First-principles data

| Crystal | Space group | System | Theory | γ_surf [J/m²] | expt. |
|---|---|---|---|---|---|
| zinc telluride | F-43m, cubic | (110)-oriented surface, slab thickness = 6.4 Å | DFT-PBE | 0.26 | surface energy = 0.56 J/m² ((110) face, fracture energy, fracture experiments) |